Computed values

hydroxylated α-cristobalite SiO2(101) (single silanols, 4.9 OH/nm²), C atom (bonded to 3 H and Al) of intact adsorbed AlMe, at a coverage of 0.61/nm²
functional: r2SCAN on r2SCAN+rVV10 geometries
Q_Bader of C (ground state): -0.68 e
QTAIM charge of C in the presence of the core hole, including the hole's charge: -1.35 e
extra electrons in the adsorbate's Bader volumes with the core hole relative to the ground state (overestimate of charge transfer): 0.16